Computed values

Compound  Symmetry  System  Functional  Vertical relaxation of surface samarium (negative towards the centre of the slab) [angstrom]
Cu2Ge2Sm(0 0 1) surface  I4/mmm, no. 139  top layer half a layer of Sm, then Ge  DFT (r2SCAN)  -0.45